First-principles data

barium hafnium oxide Ba₂HfO₄ [No. 139] by GGA-PBEsol (remark: doubtful: it includes the strain energy of another functional's geometry) -> formation energy -3.2 eV/atom